Crystal & Space group & System & Functional & Remark & Result \\
\hline
PtSbAs & P213 & - & PET-MAD-S 1.6 (machine-learned potential) & - & modulus of rigidity (Hill average) 64.26 GPa; Hill-averaged Young's modulus 161.9 GPa; C11 217.6 GPa; C12 59.70 GPa; C44 55.98 GPa; Poisson's ratio (Voigt–Reuss–Hill average) 0.260 \\
Sc10Ga3Sb3 & P-62m & neutral Ga-on-Sb antisite, 32-atom cell, from the pure elements & GGA-PBEsol & - & E_f 0.97 eV \\
CsHIF7 & P-1 & (100) facet, 10.2 Å thick film & PET-MAD-S 1.6 (machine-learned potential) & - & surface energy σ 0.19 J/m^2 \\
LaCoIrGe2 & I-4m2 & (100) facet, 6.1 Å thick film & GAM & - & work function φ 3.59 eV \\
CsNaTlBi & R3m & Se substituting for Bi, 1 in 8 & HSE06 & - & substitution energy -1.53 eV \\
V4CuTe8 & F-43m & (001) facet, 5.4 Å thick film & GGA-PBEsol & - & work function φ 4.79 eV \\
Li5PbNb2O8 & P2 & middle pair & TM & doubtful: it includes the strain energy of another functional's geometry & pair interaction energy (negative = attractive) -0.838 eV \\
Au2In2BiSb & P-4m2 & Sn-on-In substitution (Sn(In)) (site 1 of 2), 12.5% Sn substitution & r²SCAN & - & lattice constant a 4.795 Å; length of lattice vector c 6.753 Å; mean dopant–neighbour distance over the 4 closest atoms 2.863 Å; change in average atomic volume 0.365 % \\
MgLaIr2Ge2 & P-3m1 & - & PET-MAD-S 1.6 (machine-learned potential) & - & lowest optical phonon frequency at Γ (imaginary shown as negative) 82.72 1/cm \\
Zr2TiNbN4 & P4mm & (110) facet, 4.4 Å thick film & vdW-DF3-opt2 & doubtful: it includes the strain energy of another functional's geometry & surface energy σ 1.63 J/m^2 \\
C15 NbCo2 & - & Pb-on-Nb substitution (Pb(Nb)), 1 of 8 replaced & r²SCAN & - & average DOS within approximately ±0.4 eV of the Fermi level 1.379 states/eV per atom \\
Cd2BiAsO6 & Cmc21 & - & r²SCAN0+SOC & - & theoretical largest energy gap near the Fermi level 4.728 eV; theoretical occupied-unoccupied gap 4.728 eV \\
YAgS2 & C2/m & - & r²SCAN & - & formation energy from the elements -1.59 eV per atom \\
PtPd3Ni4 & I4/mmm & (100) facet, 3.8 Å thick film & r²SCAN+rVV10 & - & average DOS within approximately ±0.2 eV of the Fermi level 0.882 states/eV per atom; spin polarisation near the Fermi level -63.82 %; largest local spin magnetic moment μ_spin 1.131 Bohr magnetons \\
Hf3TiNi4Ga2Bi2 & C2 & - & r²SCAN & - & V/N 17.9 Å^3/atom \\
Ti3Fe4Ga & P4/mmm & (110) facet, 10.3 Å thick film & GGA-PBEsol & - & work function φ 4.64 eV \\
Sc7NiI12 & R-3 & neutral I-on-Sc antisite (6-fold site), 40-atom cell, from the pure elements & r²SCAN+rVV10 & doubtful: it includes the strain energy of another functional's geometry & E_f 2.06 eV \\
Zn7S2Se5 & Cm & neutral vacant Zn site (Va(Zn)) (site 6 of 7), 42-site supercell & r²SCAN & - & average nearest-neighbor outward relaxation at the defect site 0.042 Å; maximum host-atom displacement 0.113 Å \\
Sr3Pt8Zn & Cm & neutral vacant Pt site (Va(Pt)) (site 2 of 4), 36-atom supercell, elemental reference states & r²SCAN+SOC & doubtful: it includes the strain energy of another functional's geometry & E_f 2.10 eV \\
Y3ScAl4 & P4/mmm & (110) facet, 12.4 Å thick film & HSEsol & - & work function φ 3.59 eV \\
La2Sn5 & P2/m & Ba-on-La substitution (Ba(La)) (12-fold site), 1 of 8 replaced & HSE06 & - & average DOS within approximately ±0.4 eV of the Fermi level 0.411 states/eV per atom \\
Ti4MoC4 & I4/m & (100) surface, 10.1 Å film & r²SCAN & - & surface energy σ 2.64 J/m^2 \\
Ca3RhCu & Pmmn & (001) facet, 19.4 Å thick film & optB88-vdW & - & work function φ 3.49 eV \\
Ga2STe2 & Imm2 & - & r²SCAN & - & V/N 29.2 Å^3/atom \\
Sr2AgBi & Fm-3m & neutral H in an interstitial position (H(i)), 32-atom supercell, elemental reference states & PET-OMAD-S (machine-learned potential) & - & E_f 0.13 eV \\
In4N3As & P3m1 & - & HSE06 & - & theoretical occupied-unoccupied gap 0.000 eV \\
NaRuBi2O6 & P21/c & (001) facet, 4.0 Å thick film & HSE06 & not the ground state & total magnetic moment per atom 0.30 μB per atom \\
NaLiBe2P2 & P-3m1 & (11-20) facet, 9.1 Å thick film & GGA-PBEsol & - & avg. NN distance rNN 2.313 Å; height difference between the highest and lowest nuclei in the film 7.430 Å; shortest interatomic contact 2.078 Å \\
IrPdGe2 & Pmn21 & - & SevenNet-l3i5 (machine-learned potential) & - & V/N 16.2 Å^3/atom \\
CaPtSi & Pnma & (010) facet, 8.7 Å thick film & GGA-PBEsol & - & average DOS within approximately ±0.2 eV of the Fermi level 0.464 states/eV per atom \\
MgZr3C2 & P63/mmc & - & HSE06 & - & average DOS within approximately ±0.4 eV of the Fermi level 0.409 states/eV per atom \\
Mg3SnSSe3 & Cm & - & HSE06 & - & median energy of optical transitions 5.286 eV \\